DFT results

MACE-MPA-0 (machine-learned potential) run on RuNi3Si8 [Pm-3m, #221], (001) plane strained biaxially by +2.4% finished: average volume per atom = 14.1 Å³/atom